Computed values

* ZrH/GaN(0001̄): r2SCAN with HSE06 band edges (remark: this method failed its lab check) electron barrier 1.17 eV, hole barrier 1.98 eV
* VPd2 on BP(001): r2SCAN with HSE06 band edges (remark: this method failed its lab check) electron barrier 1.29 eV, hole barrier 0.66 eV
* CuZn(110) on top of MgTiO₃(101̄4): r2SCAN+rVV10 with HSE06 band edges electron barrier 1.00 eV
* W₅Si₃(100) [I4/mcm]/SiO₂(001) [I4̄2d] contact: r2SCAN+rVV10 with HSE06 band edges (remark: this method failed a lab check: a barrier's change between two metals on one substrate) electron barrier 2.35 eV, hole barrier 5.47 eV